[r2SCAN+U] R-MnO₂: average net Bader charge per Mn atom = 2.03 e, average net Bader charge per O atom = -1.01 e
[DFT-r2SCAN] ScMg₆Ag (P6̄m2, #187): average net Bader charge per Sc atom = -3.15 e, average net Bader charge per Mg atom = 1.02 e, average net Bader charge per Ag atom = -2.05 e